Computed values

hydroxylated (-111) surface of monoclinic ZrO2 with 4.5 bridging OH groups per nm², O atom (in C9H17N2O3Zr; bonded to 2 O) of the adsorbed product of the step O-Zr(C5H5)(NMe2)2* + O3 → O-Zr(C5H5)(NMe2)(NMeCH2-OOOH)* (earlier: ZrCp(NMe2)3 binds at O-H and loses NMe2 as HNMe2), at a coverage of 0.75/nm² by r2SCAN ΔSCF on r2SCAN+rVV10 geometries (remark: its lab check passed, but had no case like this; the product may have lower forms) -> initial-state part of the O 1s shift (relative to the substrate's own line) 4.21 eV
baddeleyite-type HfO2, complex formed by an interstitial copper atom and silicon on the hafnium site, charge +3, atom: O with 1 Cu at 1.82 Å, 1 Si at 1.86 Å and 2 Hf at 2.43 to 2.52 Å, 1.8 Å from the defect by r2SCAN ΔSCF (remark: such values missed their lab check) -> initial-state part of the O 1s shift (relative to the same site in the perfect crystal) 2.37 eV
(101)-oriented α-cristobalite SiO2 with a single-silanol surface concentration of 4.9 × 10¹⁴ cm⁻², O atom (in H5O3Si2; bonded to O and Si; accepting an H bond from O) of the adsorbed product of the step O-SiH2(SiH3)* + O3 → O-SiH(SiH3)(OOOH)* (earlier: Si3H8 binds at O-H and loses SiH3 as SiH4), at a coverage of 0.61/nm² by r2SCAN ΔSCF on r2SCAN+rVV10 geometries (remark: its lab check passed, but had no case like this; the product may have lower forms) -> initial-state part of the O 1s shift (relative to the substrate's own line) 1.15 eV
hydroxylated hexagonal La2O3(0001), with 10.0 OH per nm², surface O atom (bonded to H and 2 La, and to Al of the adsorbate; donating an H bond to O; 0.2 Å above the adsorbate-free surface's top heavy atom) beside the adsorbed product of the step O-H* + AlMe2Cl → O-AlMeCl* + CH4, coverage 0.83 per nm² by r2SCAN ΔSCF on r2SCAN+rVV10 geometries (remark: its lab check passed, but had no case like this; one of several forms of this termination; the surface is metastable, as it has a lower form; the substrate's O line converged slowly; the product may have lower forms) -> initial-state part of the O 1s shift (relative to the substrate's own line) 1.60 eV